| Crystal | Case | Functional | Remark | Log10 of the equilibrium fractional coverage by the intact molecule, ignoring reactions (250 °C) |
|---|---|---|---|---|
| amorphous SiO2 with 4.1 OH per nm² | H2O adsorbed on a full inhibitor layer of octylphosphonic acid (bound by OctPO3H2 + OH* → PC8H18O3* + H2O; 4.1 per nm²), 1.45 nm² cell, gas at 10 Pa | transition-state theory on optB88-vdW//r2SCAN+rVV10 | r2SCAN+rVV10 missed its lab check on layers' densities and losses; one patch of a glass that a learned potential made; the reference surface relaxed to a lower form; the slab has a lower form | -4.9 |
| bare TiN(100) | RuO4 adsorbed on a full inhibitor layer of 1-octanethiol (bound by OctSH → C8H17S* + ½ H2; 5.6 per nm²), less one molecule per cell,, 1.78 nm² cell, gas at 10 Pa | transition-state theory on r2SCAN+rVV10 | not checked against measurements; the reference layer relaxed to a lower form; with estimated vibrations | 0.0 |
| a-HfO₂ slab with 6.7 surface OH per nm² | HfCl4 adsorbed on a full inhibitor layer of 1,2-ethanedithiol (bound by ethanedithiol + OH* → C2H5S2* + H2O; 3.3 per nm²), less one molecule per cell,, 1.19 nm² slab cell, gas phase at 10 Pa | transition-state theory on optB88-vdW//r2SCAN+rVV10 | not checked against measurements; one patch of a glass that a learned potential made; with estimated vibrations | -0.7 |